Ta4Nb4Cr12Co3Ni (No. 12)
functional: PBEsol
calculated band gap: 0.00 eV

NbV3O8 (No. 12)
functional: r2SCAN
calculated band gap: 0.00 eV

SrAlInGe2O8 (No. 143)
functional: RS-DDH
calculated band gap: 5.91 eV

BaCaCu2Si2 (No. 164), (11-20) surface, 8.2-Å-thick slab
functional: PBEsol
calculated band gap: 0.00 eV

ScBN2 (No. 156), (11-20) surface, 4.6-Å-thick slab
functional: GW (G0W0@r2SCAN)
calculated band gap: 2.92 eV

CaMnF6 (C2/m)
functional: vdW-DF-cx
calculated band gap: 2.29 eV

WMo2S5Te (No. 8)
functional: PBEsol
calculated band gap: 0.84 eV

Cs2PbCl2Br2 (I4/mmm), (100) surface, 8.4 Å film
functional: HSE06
calculated band gap: 3.61 eV

MnAg3Se4 (No. 121), (100) surface, 11.7-Å-thick slab
functional: HSE06
calculated band gap: 0.00 eV

CaScCu2Ge2 (No. 164), (11-20) surface, 4.2-Å-thick slab
functional: HSE06
calculated band gap: 0.00 eV

MgCd3Se3Te (No. 156), (11-20) surface, 6.5-Å-thick slab
functional: HSE06
calculated band gap: 2.62 eV

LaPtGa2Al (No. 44)
functional: PBEsol
calculated band gap: 0.00 eV

Sc2TaNbGe2 (No. 115), (001) surface, 7.4-Å-thick slab
functional: PBEsol+DMFT
calculated band gap: 0.00 eV

CeRu4Sn6 (No. 121)
functional: HISS
calculated band gap: 0.28 eV

MgHfZrAg (No. 99), (110) surface, 8.9-Å-thick slab
functional: HSE06
calculated band gap: 0.00 eV

ZrGe (Cmcm), (010) surface, 5.0 Å film
functional: HSEsol+SOC
calculated band gap: 0.00 eV
measured: bulk ZrGe (Pnma): band gap 0 eV (metallic, no gap)